First-principles data

| formula | space group | system | method | remark | result | observed |
|---|---|---|---|---|---|---|
| MoSeTe | Pnma, #62 | - | hybrid DFT (HSE06) | - | computed band gap 1.33 eV | - |
| LaScSb | I4/mmm | neutral Sc-on-La antisite, 30-atom cell, from the pure elements | DFT (r2SCAN) | doubtful: it includes the strain energy of another functional's geometry | ΔEf 0.67 eV | - |
| Cr3TaCN3 | P3m1 | (11-20) surface, 5.5 Å film | MACE-MPA-0 (machine-learned potential) | - | surface energy γ 1.67 J m⁻² | - |
| ZrCl (zirconium monochloride) | R-3m, #166 | - | optB88-vdW | doubtful | electronic density of states near the Fermi level (within about 0.2 eV) 0.233 states/eV per atom | - |
| L10 NiCu | - | (110) surface, 10.6 Å thick | DFT (r2SCAN) | - | work function Φ 4.84 eV | - |
| AlN (aluminum nitride) | P-6m2, #187 | freestanding sheet, 4-layer slab | DFT (PBE) | doubtful | ionization energy 5.54 eV | AlN (P63mc): ionisation energy = 9.5 eV (air-exposed epitaxial film, unchanged after sputter and anneal, synchrotron ARUPS) |
| Zr2SiGe | Pmn21, #31 | (100) surface, 11.5 Å thick | DFT (PBE) | - | electronic density of states near the Fermi level (within about 0.2 eV) 0.447 states/eV per atom | - |
| LiBGeO4 | I-4 | (100) surface, 6.8 Å film | DFT (PBE) | - | electron affinity 3.40 eV | - |